Simulation summary

According to PET-OMAD-S (machine-learned potential), t-HfO2 has an elastic constant C44 of 28.48 GPa and a Poisson's ratio (Hill average) of 0.323. When HfO2 (phase not stated) is measured, the Poisson's ratio is 0.2.
At the HSE06 level, Sn3Pb3S2Se4 (C2) (under biaxial strain of +1% in the (010) plane) shows a theoretical band gap of 0.37 eV.
According to PET-OMat-S (machine-learned potential), Rb2PtSe2 (Immm) (under biaxial strain of +1.2% in the (100) plane) has a lowest optical phonon at the zone centre (negative if imaginary) of 43.29 cm⁻¹.
According to PBEsol, ZnYSn2 (P4/mmm) has a resistivity times mean free path, ρλ (mean over directions) of 10.13 10⁻¹⁶ Ω m², a resistivity times mean free path, ρλ (in the basal plane) of 9.658 10⁻¹⁶ Ω m², a resistivity times mean free path, ρλ (along c) of 11.23 10⁻¹⁶ Ω m², a Poisson's ratio (Hill average) of 0.326, a longitudinal speed of sound in a polycrystal of 3.793 km/s and a transverse speed of sound in a polycrystal of 1.927 km/s.
At the PET-MAD-S 1.6 (machine-learned potential) level, In2Al2N3P (Cm) shows a volume of 15.0 Å³ per atom.
According to PBEsol, BaMnSO (P21/m) has a mean electron effective mass of 0.93 electron masses.
According to PBEsol, hexagonal WC (+3% equibiaxial strain in (11-20), other strain components zero) has a theoretical band gap of 0.00 eV. Experiment gives unstrained WC (P-6m2) a band gap of 0 eV (a metal, no gap).
At the r²SCAN level, Ba2CaS3 (P-3m1) shows an elastic constant C33 of 83.07 GPa, an elastic constant C44 of 37.19 GPa, a Poisson's ratio (Hill average) of 0.254, a longitudinal speed of sound in a polycrystal of 4.764 km/s, a transverse speed of sound in a polycrystal of 2.735 km/s and an elastic Debye temperature of 292.4 K.